{"compound": "β-Si3N4", "space_group": "P63/m, hexagonal", "system": "interstitial O atom adjacent to a vacant Si site, charge -3, spin 1/2, about Cs symmetry, nucleus: N with 1 O at 1.33 Å and 2 Si at 1.75 Å, 1.33 Å from the atom with the most spin", "method": "r2SCAN on HSE06 geometries", "remark": "in a test radical the isotropic part was over 25% off the all-electron value", "isotropic hyperfine parameter A_iso of ¹⁴N [MHz]": 27.5, "dipolar hyperfine coupling T of ¹⁴N (A∥ = A_iso + 2T) [MHz]": 14.4}